Calculated properties

| Compound | Space group | Functional | Result |
|---|---|---|---|
| SnSrS3 | Cmcm, #63 | DFT-LDA | polycrystalline shear modulus in the Voigt-Reuss-Hill approximation 27.16 GPa; VRH Young's modulus 71.46 GPa; ν_H 0.316; polycrystalline longitudinal elastic wave velocity v_l 4.715 km s⁻¹; v_t (polycrystal) 2.447 km s⁻¹; Θ_D (elastic) 290.4 K |
| Pd7Co | Fm-3m, #225 | SevenNet-0 (machine-learned potential) | formation enthalpy 0.0 eV per atom |